Crystal  System  Functional  Remark  ΔE_overall per atom removed [eV]
fluorinated m-ZrO2(-111), F areal density 18.0 × 10¹⁴ cm⁻²  reaction Zr* + 4 F* + 4 H2O(g) → Zr vacancy + Zr(OH)4(g) + 4 HF(g) at a top Zr atom (originally bonded to 6 F; already out on the surface, 6.4 Å from its lattice site), in a rebuilt form of the surface, 1.33 nm² cell  rev-vdW-DF2//r²SCAN+rVV10  r2SCAN+rVV10 missed its lab check on which materials etch; the surface has many rebuilt forms, and lower ones may exist; the surface is metastable, as it has a lower form  4.31